Calculated properties

| compound | system | method | remark | gain of s electrons in the atom's sphere (relative to the same atom without the defect) |
|---|---|---|---|---|
| amorphous InGaZnO4 | Ga atom (with a share of the trapped electrons; neighbours O at 1.87, 1.88 and 1.93 Å; nearest metal In at 2.95 Å; 3.69 Å from the defect) at interstitial H (charge -1; as a hydroxyl; nearest metals Ga at 2.2 Å, Ga at 2.5 Å, Ga at 2.7 Å, Zn at 2.8 Å and In at 3.0 Å) | r2SCAN meta-GGA | a learned potential made the glass; metals trap two of the electrons, and in HSE06 such forms are almost never as stable as charge +1; includes a lasting rearrangement of the glass | 0.06 |